First-principles data

When the reaction CH2NH2* → CHNH2* + H* on Al-terminated NiAl(100) is calculated with optB88-vdW//rev-vdW-DF2 (remark: the same calculation in rev-vdW-DF2 missed its lab check), the activation barrier from the adsorbed reactant is 1.53 eV.